Computed values

At the r²SCAN level, V₂Ti₅HfN₄ [Pm, #6] shows a near-Fermi-level density of states (DOS, window half-width ≈ 0.4 eV) of 0.532 states/eV per atom.
According to r²SCAN, a V_Mg[0] center (site 2 of 2) in InIrMg₂O₆ [R3, #146] (40-atom host supercell) (remark: not the ground state) has a computed HOMO-LUMO gap of 0.000 eV.
At the PET-OMat-S (machine-learned potential) level, a Ga_Al center in AlMoTi₂C₂ [P6₃mc, #186] (1 in every 8 substituted) shows a ΔE_sub of 0.0 eV.
At the PET-OMAD-S (machine-learned potential) level, AlZn₂AgLa₄ [C2/m, #12] (remark: doubtful: it relaxed to a cell whose proportions differ from the given one's by over 8%) shows an E_f of -0.4 eV per atom.
According to HSE, Ba5SrS5O [Cm] has a directionally averaged hole effective mass (harmonic mean) of 0.654 m0 and a mixing energy relative to Ba₅SrO₆ and Ba₅SrS₆ in the C2/m structure of 59.61 meV per atom.
At the r²SCAN level, NiRhGe₄ [C2/m, #12] shows a cell volume per atom of 16 Å^3/atom.
At the HSE level, ordered In₀.₅Al₀.₅N(010) surface [Pna2₁, #33] (film 6.6 angstroms in thickness) shows a computed smallest direct gap of 2.436 eV. In the lab, In0.5Al0.5N (alloy, wurtzite, P63mc) shows an optical gap of 2.56 eV (film, sputtered on sapphire, degenerate n-type 10^20-10^21 cm-3, Burstein-Moss shifted).
According to vdW-DF-C09, a (110) film of ZnPdLa₃ (about 10 Å thick, orientation given in the ordered crystal's axes, with yttrium in place of the outermost lanthanum) has a near-Fermi-level density of states (DOS, window half-width ≈ 0.2 eV) of 0.934 states/eV per atom.
According to r²SCAN, K2CdGeSe4 [I-42m] has a cell volume per atom of 28 Å^3/atom.
According to TASK, a sheet of ordered GaSe₀.₅S₀.₅ [Pm, #6] (2L) has an E_vac − E_VBM of 5.9 eV.
At the v2-sregTM level, a (110) film of ThSe (about 10 Å thick) shows a work function Φ of 2.6 eV.
At the AM05 level, Al₆NiTi₃ [Amm2, #38] shows a near-Fermi-level density of states (DOS, window half-width ≈ 0.4 eV) of 0.752 states/eV per atom.
According to HSE, ordered Sc₂Te₀.₂₅Se₀.₇₅ [Amm2, #38] has a cell volume per atom of 20 Å^3/atom.
At the GGA-PBEsol level, a Li_Sn center in Sn₂Rh [I4/mcm, #140] (1 in every 16 substituted) (remark: doubtful) shows a ΔE_sub of 0.1 eV.
According to r2SCAN+rVV10, a V_Mg[0] center in CdMgSTe [I2₁2₁2₁, #24] (32-atom host supercell) has a computed width of the largest electronic gap close to EF of 1.444 eV and a computed HOMO-LUMO gap of 0.000 eV.
At the GGA-PBEsol level, the (110) surface of In2PAs [P4/mmm] (11.1 Å film) shows a work function Φ of 4.7 eV.
According to SG4, SnIn₄(101) surface [P4/nbm, #125] (film 9.2 angstroms in thickness) has a work function Φ of 3.9 eV.
At the SCAN+rVV10 level, a Ge_Al center (site 2 of 2) in Al₂GaInP₄ [I4̄, #82] (1 in every 10 substituted) (remark: doubtful: it includes the strain energy of another functional's geometry) shows a ΔE_sub of 2.5 eV.
At the r²SCAN level, V8Ni [I4/mmm] shows an E_f of -0.1 eV per atom.
According to GGA-PBEsol, PdCoRh₂Sc₄(101̄0) surface [R3̄m, #166] (film 5.2 angstroms in thickness) has a computed band gap of 0.0 eV.
According to SevenNet-l3i5 (machine-learned potential), stannite HgCu₂GeTe₄ has a lowest optical phonon frequency at Γ (imaginary shown as negative) of 35.01 cm^-1.
At the r²SCAN level, the (001) surface of Y2Al3Si2 [C2/m] (12.9 Å film) shows a near-Fermi-level density of states (DOS, window half-width ≈ 0.2 eV) of 0.378 states/eV per atom.
According to TASK, Ba₂PN₃(110) surface [Cmcm, #63] (film 5.5 angstroms in thickness) (remark: doubtful: the result may have an error that comes from the set-up or the analysis) has a computed smallest direct gap of 2.180 eV.
At the GGA-PBEsol level, a neutral Ar interstitial in MnNiSe2 [P-3m1] (36-atom cell) shows a near-Fermi-level density of states (DOS, window half-width ≈ 0.4 eV) of 0.656 states/eV per atom, a near-EF spin polarization of 1.20 %, a net spin magnetization integrated over the cell of 24.62 Bohr magnetons and a largest local magnetic moment (spin contribution) of 3.457 Bohr magnetons.